| crystal | symmetry | system | method | cell volume per atom [Å³/atom] |
|---|---|---|---|---|
| TiNbS2Se2 | P-6m2 | at 1.5 GPa | PBE+D3(BJ) | 19.3 |